a-InGaZnO (In:Ga:Zn = 2:2:1), O atom (bonded to 2 In and 2 Ga; 3.51 Å from the defect) at interstitial H (charge +1; as a hydroxyl; nearest metals Ga at 2.4 Å, Ga at 2.4 Å, In at 2.9 Å, In at 3.1 Å and Ga at 3.1 Å) by DFT (r2SCAN) (remark: not checked against measurements; a learned potential made the glass; without the cell's charged background, about 0.2 eV higher per unit of positive charge; with the core hole its sign may differ) => O 1s binding energy shift in the initial-state approximation, relative to the O mean in the pristine film 0.66 eV, initial-state ΔBE(O 1s) vs. the same atom without the defect 0.50 eV
the reaction Al(C2H5)3* + CoCl2* → Al(C2H5)3Cl* + CoCl* on Al/Co-terminated CoAl(110) by harmonic transition-state theory on rev-vdW-DF2 (remark: this method missed its lab check on barriers; the program warned about an electronic state; only an estimate, as no saddle converged) => log10 of the backward rate constant in site⁻¹ s⁻¹ at 300 °C and unit coverages 12.3